Computed values

rMS-RPBEl gives fcc Ir (Fm-3m, No. 225) (uniaxial strain ∥ [110]: +1.6%) a theoretical bandgap of 0.00 eV. In experiments on unstrained Ir (fcc, Fm-3m), the band gap is 0 eV (a metal, no gap).
HISS+SOC predicts that orthorhombic CsK2LiCl4 (Cmmm, No. 65) has a cell volume per atom of 29.5 Å3/atom.
RPA@PBEsol gives Ni2CuZn (C2/m) (remark: doubtful: it includes the strain energy of another functional's geometry) an E_form of -0.09 eV/atom.
PET-OMat-S (machine-learned potential) predicts that triclinic HgAl2SeTe3 (P1, No. 1) has a cell volume per atom of 32.1 Å3/atom.
SevenNet-0 (machine-learned potential) predicts that monoclinic InAl3N3Sb (Pm, No. 6) (lattice parameters set to InAl3N3As values) has a frequency of the lowest Γ-point optical mode (negative values denote imaginary frequencies) of 33.13 1/cm.
DFT-HSE06 predicts that orthorhombic MgPtPdSi (Pmmm, No. 47) (remark: doubtful: it includes the strain energy of another functional's geometry) has an E_form of -0.75 eV/atom.
DFT-PBEsol gives V2AgPd5 (I4/mmm) (remark: not the ground state) a single-crystal elastic constant C13 of 157.1 GPa, a single-crystal elastic constant C33 of 276.9 GPa, a single-crystal elastic constant C44 of 112.4 GPa, a largest on-site spin moment of 1.689 μ_B, a polycrystalline Poisson's ratio ν (Hill average) of 0.304 and a longitudinal sound speed in the polycrystalline material of 5.399 km s⁻¹.
SevenNet-l3i5 (machine-learned potential) predicts that trigonal Ba2CaTe3 (P-3m1, No. 164) has a frequency of the lowest Γ-point optical mode (negative values denote imaginary frequencies) of 46.13 1/cm.